Computed values

GGA-PBE predicts that Ca2PbF6 (P-3m1) has a formation energy of -3.40 eV per atom.